DFT results

A neutral Ba vacancy in rhombohedral BaTiO3 in R3m (under -1.6% of biaxial strain in the (0001) plane, 35-atom cell) was studied in GGA-PBEsol, where its total spin magnetic moment of the cell equals 2 μ_B and its maximum local spin moment equals 0.125 μ_B. Pb_{Al} (3-fold site) in Al5GaN4P2 in No. 157 (dopant: Pb, 20%) was studied in PBEsol0 (remark: doubtful), where its total spin magnetic moment of the cell equals 0.035 μ_B and its maximum local spin moment equals 0.008 μ_B. Within vdW-DF-C09, Pb_{In} (site 2 of 2) in ε-InSe (on 1 of 16 sublattice sites) (remark: doubtful: the moment doesn't fit the electron count, so bands are partly filled on this k-mesh) is found to have a total spin magnetic moment of the cell of 0.763 μ_B and a maximum local spin moment of 0.168 μ_B. Within LDA, H_{O} (site 3 of 3) in ordered Mg0.8Zn0.2O in No. 166 (on 1 of 20 sublattice sites) (remark: doubtful) is found to have a total spin magnetic moment of the cell of 0.000 μ_B and a maximum local spin moment of 0.000 μ_B. Within GGA-PBEsol, a neutral rhenium-on-sulfur antisite in ReSTe in #119 (24-atom cell) (remark: doubtful: the moment doesn't fit the electron count, so bands are partly filled on this k-mesh) is found to have a total spin magnetic moment of the cell of 2.666 μ_B and a maximum local spin moment of 1.817 μ_B. Within GGA-PBEsol, Si_{Ga} in GaAl3PAs3 in No. 160 (on 1 of 4 sublattice sites) (remark: doubtful) is found to have a total spin magnetic moment of the cell of 0.001 μ_B and a maximum local spin moment of 0.000 μ_B. Ga_{Si} (site 1 of 2) in α-Si3N4 (on 1 of 12 sublattice sites) was studied in GGA-PBEsol (remark: doubtful), where its total spin magnetic moment of the cell equals 0.500 μ_B and its maximum local spin moment equals 0.090 μ_B. Cd substituting for Ga in ScIn2GaO6 in R3 (1 in 4) was studied in GGA-PBE, where its total spin magnetic moment of the cell equals 1 μ_B and its maximum local spin moment equals 0.106 μ_B. Neutral V_{Al} (site 1 of 2) in GaAl2N3 in No. 156 (24 atoms per supercell) was studied in GGA-PBEsol (remark: doubtful: the moment doesn't fit the electron count, so bands are partly filled on this k-mesh), where its total spin magnetic moment of the cell equals 1.85 μ_B and its maximum local spin moment equals 0.413 μ_B. Within LDA, a neutral Ga vacancy (site 1 of 2) in InGa4P5 in Imm2 (30-atom cell) (remark: doubtful: the moment doesn't fit the electron count, so bands are partly filled on this k-mesh) is found to have a total spin magnetic moment of the cell of 0.742 μ_B and a maximum local spin moment of 0.215 μ_B. Sn_{Ga} in Ga2S2Te in No. 109 (on 1 of 12 sublattice sites) was studied in LDA, where its total spin magnetic moment of the cell equals 0.995 μ_B and its maximum local spin moment equals 0.391 μ_B. Within GGA-PBE, a neutral Zr vacancy in ZrRuO4 in Cmmm (24-atom cell) (remark: doubtful: the moment doesn't fit the electron count, so bands are partly filled on this k-mesh) is found to have a total spin magnetic moment of the cell of 0.946 μ_B and a maximum local spin moment of 0.993 μ_B. Within LDA, neutral V_{P} in SrIn2P2 in No. 194 (30 atoms per supercell) (remark: doubtful) is found to have a total spin magnetic moment of the cell of 0.023 μ_B and a maximum local spin moment of 0.003 μ_B. Zr_{Nb} in ilmenite-type LiNbO3 (on 1 of 8 sublattice sites) was studied in GGA-PBE, where its total spin magnetic moment of the cell equals 1 μ_B and its maximum local spin moment equals 0.076 μ_B. Within LDA, neutral V_{Sc} (site 2 of 2) in ordered Sc0.75In0.25N in No. 65 (32 atoms per supercell) (remark: doubtful: the moment doesn't fit the electron count, so bands are partly filled on this k-mesh) is found to have a total spin magnetic moment of the cell of 1.565 μ_B and a maximum local spin moment of 0.196 μ_B. Bi_{Sb} in CaMn2Sb2 in No. 164 (on 1 of 12 sublattice sites) was studied in GGA-PBEsol, where its total spin magnetic moment of the cell equals 0.000 μ_B and its maximum local spin moment equals 4.231 μ_B. Neutral V_{F} in cubic K2SiF6 (36 atoms per supercell) was studied in GGA-PBE, where its total spin magnetic moment of the cell equals 1 μ_B and its maximum local spin moment equals 0.095 μ_B. Within PW91, neutral V_{Al} in La3Al2GaO9 in No. 164 (45 atoms per supercell) (remark: doubtful: the moment doesn't fit the electron count, so bands are partly filled on this k-mesh) is found to have a total spin magnetic moment of the cell of 1.896 μ_B and a maximum local spin moment of 0.284 μ_B. Within HSE03, neutral S_{i} in KCrP2S7 in No. 5 (33 atoms per supercell) is found to have a total spin magnetic moment of the cell of 9 μ_B and a maximum local spin moment of 2.801 μ_B. Within LDA, a neutral Ca vacancy in Sr2CaO3 in P-3m1 (under -2.4% of biaxial strain in the (0001) plane ({111} on the underlying cubic axes), 24-atom cell) is found to have a total spin magnetic moment of the cell of 1.998 μ_B and a maximum local spin moment of 0.255 μ_B. Neutral V_{Ga} (site 1 of 2) in Ga3AlB2P6 in No. 8 (36 atoms per supercell) was studied in PBE+D3(BJ) (remark: doubtful), where its total spin magnetic moment of the cell equals 0.000 μ_B and its maximum local spin moment equals 0.000 μ_B. Within LDA, Ag_{Hg} in Cs2HgS2 in No. 14 (on 1 of 6 sublattice sites) is found to have a total spin magnetic moment of the cell of 0.998 μ_B and a maximum local spin moment of 0.317 μ_B. Within r²SCAN0, neutral Li_{i} in spinel ZnMn2O4 (28 atoms per supercell) (remark: not the ground state) is found to have a total spin magnetic moment of the cell of 33 μ_B and a maximum local spin moment of 4.299 μ_B. Within r²SCAN, Fe_{Ni} in ilmenite-type NiTiO3 (dopant: Fe, 25%) (remark: not the ground state) is found to have a total spin magnetic moment of the cell of 10 μ_B and a maximum local spin moment of 3.485 μ_B.